DFT results

| Crystal | Symmetry | Case | Method | Remark | Result |
|---|---|---|---|---|---|
| ordered Cd0.25Zn0.75Se | I-42m, #121 | - | DFT-r2SCAN | - | average volume per atom 24.0 Å3/atom |
| Ni2PtCo | I-4m2, #119 | (100)-oriented surface, 9.0 Å thick | DFT-r2SCAN | - | surface energy γ 2.30 J/m² |
| SnHg2SiAs4 | I-4, #82 | (100)-oriented surface, 6.0 Å thick | HISS | doubtful: it includes the strain energy of another functional's geometry | surface energy γ 0.53 J/m² |
| Pb2CaTe3 | P-3m1, #164 | (10-10)-oriented surface, 11.8 Å thick | DFT-PBEsol | - | surface energy γ 0.53 J/m² |
| Hf3Nb6Al5Hg | Amm2 | middle pair | r2SCAN+SOC | - | near-Fermi-level density of states (DOS, window half-width ≈ 0.4 eV) 0.670 states/eV per atom |
| Sn2PbSe2Te | P3m1, #156 | (11-20)-oriented surface, 6.5 Å thick | DFT-HSE06 | - | calculated VBM–CBM gap 0.86 eV |
| HfRh6Al5 | Cmmm | - | SOGGA | doubtful: it includes the strain energy of another functional's geometry | formation energy per atom -1.04 eV per atom |
| ZnPdY | P-62m, #189 | (10-10)-oriented surface, 18.7 Å thick | WC | doubtful: it includes the strain energy of another functional's geometry | surface energy γ 1.66 J/m² |
| CuIrS2 | C2/m | - | DFT (LDA) | doubtful | m_e* 0.38 m_e |
| Nb2TaN3 | Imm2, #44 | - | DFT-r2SCAN | - | lattice parameter a 2.948 angstrom; unit-cell parameter b 17.27 angstrom; cell parameter along the c axis 5.106 angstrom |
| MnCo3Ga2 | P-3m1 | neutral Ga vacancy (site 3 of 3), 36-atom cell, from the pure elements | DFT-PBEsol | - | defect formation energy 3.13 eV |
| PdZrAs | P31m, #157 | Nb_Zr center, substituted fraction x = 1/9 | r2SCAN+SOC | doubtful: it includes the strain energy of another functional's geometry | ΔE_sub 1.51 eV |
| Cu2Ge3O8 | C2/m, #12 | (100)-oriented surface, 9.6 Å thick | DFT-r2SCAN | not the ground state | CBM depth below vacuum 5.95 eV |
| Rh2MgSi | P4/mmm, #123 | v_Mg^{0} center, 32-atom supercell, referenced to the pure elements | DFT-HSE06 | doubtful: it includes the strain energy of another functional's geometry | defect formation energy 1.91 eV |
| Zn3PBrI2 | Pm, #6 | Se_P center, substituted fraction x = 1/4 | r2SCAN+D3(BJ)-ATM | doubtful: it includes the strain energy of another functional's geometry | ΔE_sub 0.85 eV |
| Al6Cu7 | R-3m, #166 | - | r2SCAN+D3(BJ) | - | near-Fermi-level density of states (DOS, window half-width ≈ 0.4 eV) 0.267 states/eV per atom |
| Y2C electride | R-3m | - | optPBE-vdW | - | near-Fermi-level density of states (DOS, window half-width ≈ 0.4 eV) 0.812 states/eV per atom |
| CuPt7 | Fm-3m, #225 | Sb_Pt center (next to 2 Cu and 10 Pt), substituted fraction x = 1/28 | DFT-PBEsol | - | near-Fermi-level density of states (DOS, window half-width ≈ 0.4 eV) 1.044 states/eV per atom |
| LiNbO3-type TiZnO3 | R3c, #161 | Bi_Ti center, substituted fraction x = 1/8 | DFT-HSE06 | doubtful: it includes the strain energy of another functional's geometry | ΔE_sub 8.10 eV |
| Cd4Zn3S7 | Imm2 | - | PET-MAD-S 1.6 (machine-learned potential) | - | G_H 21.54 GPa; aggregate Young's modulus Y (VRH) 58.25 GPa; VRH Poisson's ratio 0.352 |
| Al4Cu2Fe | I4/mmm, #139 | (101)-oriented surface, 3.8 Å thick | DFT-PBEsol | - | surface energy γ 1.69 J/m² |
| W3NbS7Te | P3m1, #156 | P_S center (site 4 of 7), substituted fraction x = 1/21 | HISS | - | near-Fermi-level density of states (DOS, window half-width ≈ 0.4 eV) 0.264 states/eV per atom |
| AlGa2As2Sb | Pm, #6 | Sb_As^{0} center (site 3 of 4), 24-atom supercell, referenced to the pure elements | optPBE-vdW | - | defect formation energy 0.50 eV |
| NiMgO3 | Pnma, #62 | (100)-oriented surface, 5.1 Å thick | HSEsol | doubtful: this k-mesh is coarse for a metal | ionization energy 7.27 eV |
| ZnMg2O3 | - | film with its surfaces parallel to the (001) planes, approx. thickness: 13 Å, orientation: {100} (parent cubic basis), substitution: Cd for outermost Zn | HSE12s | - | calculated E_g^dir 2.851 eV |
| Cs4H3Br | Pmmm, #47 | - | DFT-HSE06 | - | lattice parameter a 4.694 angstrom; unit-cell parameter b 6.885 angstrom; cell parameter along the c axis 9.545 angstrom; ρ 3.308 g/cm^3; average nearest-neighbor distance ⟨d_NN⟩ 3.264 angstrom; mean separation ⟨d⟩ between hydrogen and its 6 closest neighbors 3.336 angstrom |
| Rb2Te5 | C2/m, #12 | (001)-oriented surface, 10.2 Å thick | PET-MAD-S 1.6 (machine-learned potential) | - | surface energy γ 0.17 J/m² |
| GaS | R-3m, #166 | Li_S center, substituted fraction x = 1/14 | HSE06+D3(BJ) | doubtful | net spin magnetic moment per cell 0.500 μB; maximum spin magnetic moment on a single atom 0.052 μB |
| Ni5Pt6P | Immm, #71 | - | r2SCAN+rVV10 | doubtful: it includes the strain energy of another functional's geometry | formation energy per atom -0.13 eV per atom |
| Mn3Ir2Pt10Ga | Pmm2 | close pair | r2SCAN+rVV10 | doubtful: it includes the strain energy of another functional's geometry | defect pairing energy (negative when pairing is favourable) -0.072 eV |
| Co12Y2P7 | P-6, #174 | As_P center (site 1 of 3), substituted fraction x = 1/14 | DFT (LDA) | doubtful: the cells may differ in a second way, such as a distortion that only some of them made, so their differences needn't come from the stated change | near-Fermi-level density of states (DOS, window half-width ≈ 0.4 eV) 0.766 states/eV per atom; DOS spin polarization near E_F -6.58 %; net spin magnetic moment per cell 8.185 μB; maximum spin magnetic moment on a single atom 0.614 μB |
| In3Ag2 | P4/mbm, #127 | - | DFT (LDA) | doubtful: it includes the strain energy of another functional's geometry | formation energy per atom 0.05 eV per atom |